According to DD-PBE0 on HSE06 geometries, Al on Si's site next to a vacancy of Si in diamond cubic Si (Fd-3m) (charge -2, spin 1/2, about C2h symmetry, nucleus: Si with 3 Si at 2.35 to 2.41 Å and 1 Al at 2.74 Å, with the most spin, mean of 4 alike) has a net spin on the atom (in its Voronoi cell) of 0.124 electrons.